First-principles data

H interstitial near the Al2O3/In0.5Ga0.5As(110) interface, 0.3 Å into the amorphous Al2O3 from interface 2, the lower (110) face of In0.5Ga0.5As against Al2O3, bonded to 1 As at charge +1, bonded to 1 As at charge -1
functional: HISS
remark: one site in one model; shallow levels aren't counted
sole stable charge state within the In0.5Ga0.5As band gap: 1 e